* orthorhombic Y<sub>4</sub>SiGeS<sub>2</sub> [No. 65]: r2SCAN a-axis lattice constant 8.087 Å, lattice constant b 11.40 Å, length of lattice vector c 4.038 Å, crystal density 4.644 g/cm3, average nearest-neighbor distance 2.848 Å
* Sn2Ti2S3Te5 [P3m1]: optB88-vdW formation enthalpy -0.47 eV/atom
* orthorhombic ScAgZrSe<sub>4</sub> [No. 74]: PET-OMat-S (machine-learned potential) (remark: without LO-TO splitting) highest Γ-point phonon frequency 267 cm^-1
* orthorhombic Ti<sub>3</sub>TaC<sub>3</sub> [No. 63], (010) in-plane biaxial strain of +1.6%, no out-of-plane cell relaxation: r2SCAN (remark: doubtful) strain-induced change in total energy 10.32 meV per atom